First-principles data

MACE-MPA-0 (machine-learned potential) gives tetragonal AuBr (space group #138) (remark: doubtful: it includes the strain energy of another functional's geometry) an E − E(I41/amd) of -13.42 meV/atom.
SevenNet-0 (machine-learned potential) predicts that hexagonal SnSi<sub>2</sub> (space group #191) (remark: doubtful: it relaxed to a cell whose proportions differ from the given one's by over 8%) has an E − E(I41/amd) of 33.63 meV/atom.
LAK predicts that orthorhombic H<sub>2</sub>O (space group #36) (remark: doubtful: it includes the strain energy of another functional's geometry) has an E − E(I41/amd) of 3.83 meV/atom.